[r2SCAN+rVV10] TiN(111), with a full layer of NH in the places of the next N, Al atom (in C4H10AlO; bonded to O and C, and to 2 N of the surface) of the adsorbed product of the step N-H* + AlMe2(OiPr) → N-AlMe(OiPr)* + CH4, coverage 1.08 per nm² (remark: an idealized termination; the product may have lower forms): Al-O bond distance = 1.76 angstrom, Al-C bond distance = 1.99 angstrom, shortest Al–N_surf bond distance = 1.88 angstrom, longest Al–N bond length to the surface = 2.00 angstrom, vertical offset Δz from the highest non-H atom of the pre-adsorption surface = 1.5 angstrom
[rev-vdW-DF2] Al(CH3)2 adsorbed on Al-terminated RuAl(100) precovered with 1.9 dmbd per nm², 1.61 nm² cell, dmbd: 2,3-dimethylbutadiene (remark: this method missed its lab check on clean surfaces; the program warned about an electronic state): formation energy (reference species: Al(s), CH4(g), H2(g)) = 0.66 eV
[optB88-vdW//rev-vdW-DF2] the reaction Ni(dmap)* → Ni* + dmap* on Al/Ni-terminated NiAl(110) precovered with 5.3 Al(CH3) per nm², 0.94 nm² cell, dmap: 1-dimethylamino-2-propoxide (remark: the same calculation in rev-vdW-DF2 missed its lab check on clean surfaces' barriers; the saddle has no imaginary mode on a rigid slab; a lower path may have been missed; DFT didn't follow the whole path): forward activation barrier from the adsorbed reactant = 0.40 eV
[r2SCAN ΔSCF on r2SCAN+rVV10 geometries] pristine platinum (111) substrate, C atom (in C5MoO5; bonded to O, and to 3 Pt of the surface) of reacted Mo(CO)6 (split into C5MoO5 (on Pt) and CO (on Pt)), at a coverage of 0.94/nm² (remark: not checked against measurements; other products may be lower): C 1s core-level shift (work function of the adsorbate-free surface added) with respect to C bound to O and Mo in gaseous molybdenum hexacarbonyl = -1.85 eV, initial-state part of the C 1s shift (relative to C bonded to O and Mo in gaseous hexacarbonylmolybdenum, after adding the adsorbate-free surface's work function) = 1.22 eV, final-state (screening) part of the C 1s shift (relative to C bonded to O and Mo in gaseous hexacarbonylmolybdenum, after adding the adsorbate-free surface's work function) = -3.07 eV
[HISS] tetragonal rutile tin(IV) oxide, technetium substituting for tin (TcSn), total magnetic moment 2 μB for q = +1 and 3 μB for q = 0 (remark: this method missed its lab check): (+1/0) thermodynamic transition level above the valence band edge = 1.70 eV, (+1/0) thermodynamic transition level below the conduction band edge = 2.35 eV
[RPBE//rev-vdW-DF2] SiH3Cl* → SiH3* + Cl* on Ni/Si-terminated NiSi(111) with 0.6 iPr-dad per nm², 1.54 nm² cell, iPr-dad: 1,4-diisopropyl-1,4-diazabutadiene (remark: the clean surface was searched harder than the layer; the saddle is mainly another motion than the bond's breaking; the clean surface's cell may differ in width; further bonds break past the saddle): change in transition-state energy from the clean surface, with both energies relative to the gas = -0.44 eV
[harmonic transition-state theory on r2SCAN+rVV10//rev-vdW-DF2] *(CH3)3CNH2 → *CH3C(CH2)(CH3)NH2 + *H on PF3*-precovered Ru(0001), 2.9 PF3* nm⁻², lateral cell area: 1.02 nm² (remark: the same calculation in rev-vdW-DF2 missed its lab check on clean surfaces' barriers; any barrier to entering the layer is left out; may be too fast, as any rise to the separated fragments isn't counted): base-10 logarithm of the reaction probability per incident gas molecule at 300 °C, if not blocked by the layer = 0.0
[rev-vdW-DF2//r2SCAN+rVV10] pristine mixed-dimer-terminated InP(001)-2×4, neutral B atom on In's site, lateral cell area of 2.77 nm² (remark: r2SCAN+rVV10 missed its lab check; includes a rearrangement of the surface): segregation energy from the sixth atomic layer to the second atomic layer (a fourfold site next to one cation) (negative if favourable) = -0.29 eV
[HSE06-D3(BJ)//r2SCAN+rVV10 with a ωB97M-V cluster correction] amorphous SiO2 with 4.1 × 10¹⁴ OH groups/cm², reaction (O)2Zr(NMe2)2* + H2O → (O)2Zr(NMe2)(OH)* + HNMe2 (co-reactant's ligand exchange; following O-H* + Zr(NMe2)4 → O-Zr(NMe2)3* + HNMe2 and then O-H* + O-Zr(NMe2)3* → (O)2Zr(NMe2)2* + HNMe2; the grafted Zr is bonded to two O and one OH of the surface), lateral cell size 1.45 nm² (remark: not checked against measurements; one patch of a glass that a learned potential made): reaction energy from separated reactants to separated products = -0.57 eV, net energy change for adsorption plus surface reaction, starting from separated reactants and excluding product desorption = -1.71 eV, energy required to desorb the gaseous product = 1.14 eV
[HSE06 ΔSCF on r2SCAN geometries] amorphous In-Ga-Zn-O (In:Ga:Zn = 5:1:3), O atom (neighbours Zn at 1.91 Å (which has 4 O), In at 2.08 Å (5 O), Zn at 2.21 Å (4 O), In at 2.25 Å (6 O); 2.56 Å from the defect) at an O vacancy holding one H (charge -1; as H on metal; the missing O was bonded to 3 In and 1 Zn; nearest metals In at 1.6 Å, In at 2.0 Å, Zn at 2.1 Å, In at 2.7 Å and In at 3.4 Å) (remark: not checked against measurements; a learned potential made the glass; it may ionize in a larger cell; metals trap two of the electrons, and in HSE06 such forms are almost never as stable as charge +1; without the cell's charged background, about 0.2 eV higher per unit of positive charge): O 1s core-level binding energy shift relative to the O average in the defect-free film = -0.27 eV
[ωB97X-D3(BJ)] product complex of the gas-phase silylation Ti(CH3CH(CH3)O)4 + Si2H6 → Ti(CH3CH(CH3)O)3(SiH3) + SiH3OCH(CH3)2, total electron spin 0: relative entropy at 298 K and 1 bar (vs. separated reactants) = -200.8 J/(mol K), O–Si bond length (additional bond between the reactants) = 2.00 angstrom, Mayer bond order of the extra oxygen–silicon bond connecting the two reactant fragments = 0.44, Hirshfeld charge of the first reactant fragment = 0.18 e
[r2SCAN meta-GGA] zinc-blende gallium monophosphide (space group F-43m), titanium substituting for gallium (TiGa), total magnetic moment 0 μB for q = +1 and 1 μB for q = 0 (remark: such values missed their lab check): photoluminescence linewidth at 0 K for recombination of a conduction-band electron with the defect in charge state +1 = 0.14 eV, FWHM at 0 K of the luminescence from hole capture by a centre of charge 0 = 0.14 eV
[r2SCAN meta-GGA] orthorhombic MoN (molybdenum mononitride) (space group Pnma), helium at an interstitial site (He_{i}), lowest-energy site, He coordinated by 4 N and 3 Mo, relative to He gas (remark: not checked against measurements; the defect's cell may have distorted, which slightly raises its energy): E_sol (no ZPE) = 4.19 eV, heat of solution with zero-point correction = 4.35 eV
[LAK on r2SCAN geometries] amorphous In-Ga-Zn oxide (In:Ga:Zn = 1:1:4), Ga atom (bonded to 4 O at 1.79 to 1.86 Å), defect-free, quenched sample 5 (remark: such values missed their lab check; a learned potential made the glass): ⁷¹Ga quadrupole coupling C_Q (eQV_zz/h) = -14.7 MHz
[ωB97M-V/C-PCM//B3LYP-D4] the aqueous cleavage of the Al-N bond of Al(OH)2(H2O)-NHAl(OH)2(H2O) (a cluster model of AlN) by acetic acid, 3 further explicit waters, etchant at 1 mol/L, a path on which the metal first binds the new group (remark: this method missed its lab check; includes the metal's uptake of water; the metal may hold too few waters; forms with a further bridge, which can be much lower, were left out): reactant-complex free energy at 25 °C, referenced to the free reactants = -22.3 kJ/mol, relative Gibbs energy of TS1 (Al-O bond forming and H transfer, 25 °C, separated reactants taken as zero) = -8.3 kJ/mol, ΔG(separated reactants → intermediate) at 25 °C, with the bond still intact and a new ligand other than water on the metal = -37.5 kJ/mol, ΔG of the product complex vs. separated reactants (25 °C) = -80.4 kJ/mol
[transition-state theory with Eckart tunneling on ωB97M-V//ωB97X-D3(BJ)] the gas-phase ligand exchange VCl4 + Al(CH3)3 → V(CH3)Cl3 + Al(CH3)2Cl (remark: not checked against measurements; part of the path wasn't followed, so the barrier may be higher; overstated, as the saddle lies below the reactants): base-10 logarithm of the limiting high-pressure rate constant k∞ in cm³ molecule⁻¹ s⁻¹ at 100 °C = -12.8, base-10 logarithm of the limiting high-pressure rate constant k∞ in cm³ molecule⁻¹ s⁻¹ at 200 °C = -13.2, base-10 logarithm of the limiting high-pressure rate constant k∞ in cm³ molecule⁻¹ s⁻¹ at 300 °C = -13.3, base-10 logarithm of the limiting high-pressure rate constant k∞ in cm³ molecule⁻¹ s⁻¹ at 400 °C = -13.4
[HSE06 ΔSCF on r2SCAN geometries] amorphous GaZnO_x (Ga/Zn = 1/2), O atom (neighbours Ga at 1.91 Å (which has 3 O), Zn at 1.94 Å (4 O), Zn at 2.00 Å (4 O), Zn at 2.00 Å (3 O); 2.5 Å from the defect) at an O vacancy holding one H (charge +1; as H on metal; the missing O was bonded to 1 Ga and 3 Zn; nearest metals Ga at 1.7 Å, Zn at 2.2 Å, Zn at 2.3 Å, Zn at 2.6 Å and Zn at 3.4 Å) (remark: not checked against measurements; a learned potential made the glass; without the cell's charged background, about 0.2 eV higher per unit of positive charge): O 1s core-level binding energy shift relative to the O average in the defect-free film = 0.25 eV
[HSE06 hybrid DFT] monoclinic HfO2 (space group P21/c), W on Hf's site next to a vacancy of O, charge +2, spin 1, on the O site with 3 Hf at a mean 2.08 Å, about C1 symmetry, nucleus: Hf with 7 O at 2.04 to 2.23 Å, 3.37 Å from the atom with the most spin: ∫(ρ↑ − ρ↓) dV over the atom's Voronoi cell = 0.007 electrons, integrated s spin density inside the atomic PAW sphere = 0.001 electrons, d-projected spin magnetization within the atom's PAW sphere = 0.006 electrons
[HSE06 hybrid DFT] w-aluminium nitride, scandium–vacancy complex (ScAl–VN), minimum-energy configuration at every charge state (remark: not checked against measurements): ΔE_form at ε_vol = -1.5% (hydrostatic), q = +1, EF at VBM = 86 meV, ΔE_form at ε_vol = +1.5% (hydrostatic), q = +1, EF at VBM = -92 meV, E_form(ε_biax = -2%) − E_form(ε_biax = 0), (001) plane, q = +1, EF = EV = 83 meV, E_form(ε_biax = +2%) − E_form(ε_biax = 0), (001) plane, q = +1, EF = EV = -146 meV, formation enthalpy change of the defect in charge state +1 with uniaxial loading along [100] to -1% strain, preferred orientation, Fermi energy at the valence-band edge = -10 meV, formation enthalpy change of the defect in charge state +1 with uniaxial loading along [100] to +1% strain, preferred orientation, Fermi energy at the valence-band edge = -31 meV
[r2SCAN meta-GGA] rutile (titanium(IV) oxide), aluminum–vacancy complex (AlTi–VO), charge +1, atom: O with 1 Al at 1.87 Å and 2 Ti at 1.93 to 1.98 Å, 1.9 Å from the defect: ground-state Bader charge of O = -1.31 e, change in O Bader charge relative to the perfect crystal = -0.14 e
[optB88-vdW on rev-vdW-DF2 geometries] clean alpha-Al2O3 (1-102), ordered monolayer of the sulfonic acid C18H38O3S (R-SO3H → RSO3* + H*, R = octadecyl, H* on a surface anion), surface density 2.74 molecules per nm², 2 in each cell (remark: this kind of calculation missed its lab check; such changes were mostly too negative): work function change upon coating (vacuum level shift, no band bending) = -0.83 eV
[binary-encounter-Bethe (BEB) theory on G0W0 levels//ωB97X-D3(BJ)] gaseous SeH(CF3), name: hydrido(trifluoromethyl)selenium (remark: not checked against measurements): total ionisation cross section σ_ion for 12 eV electrons = 0.304 Å², total ionisation cross section σ_ion for 15 eV electrons = 0.931 Å², total ionisation cross section σ_ion for 20 eV electrons = 2.42 Å², total ionisation cross section σ_ion for 30 eV electrons = 5.19 Å², total ionisation cross section σ_ion for 50 eV electrons = 7.88 Å², total ionisation cross section σ_ion for 70 eV electrons = 8.79 Å²
[rev-vdW-DF2] TaF(ads) → Ta(ads) + F(ads) on Al3Ta(110) (Al termination) with 8.6 F nm⁻² preadsorbed, lateral cell area: 1.4 nm² (remark: this method missed its lab check on clean surfaces' barriers; the surface itself rearranges; the layer rearranges into a higher form than its reference, and a lower one may exist; the barrier may be too high, as the path starts above the reactants' lowest state; the saddle has no imaginary mode on a rigid slab): forward activation barrier from the adsorbed reactant = 2.25 eV
[HSE06 hybrid DFT] sellaite (magnesium difluoride), iron at an interstitial site (Fe_{i}) (remark: a lower state may be missing; the guest may have taken a host atom's site; this method missed its lab check): minimum stable charge q_min = -1 e